Simulation summary

We ran r²SCAN on Ir4NiPd4 [Imm2] and found that its density of states within about 0.4 eV of the Fermi energy is 1.388 states/eV per atom and its mixing enthalpy with respect to I4/mmm Ir4Ni5 and I4/mmm Ir4Pd5 is 16.33 meV per atom.

When the (001) surface of ScSnTe [P4/nmm] (8.8 Å film) is calculated with DFT-LDA, the density of states within about 0.2 eV of the Fermi energy is 0.966 states/eV per atom.

We ran HSE on the (11-20) surface of AlBiS2 [R-3m] (10.5 Å film) and found that its calculated band gap is 0.71 eV.

When a neutral Pt vacancy in AgMo9Pt2 [P2/m] (supercell size: 24 atoms, reference: pure elements) is calculated with GGA-PBEsol, the ΔEf is 4.17 eV.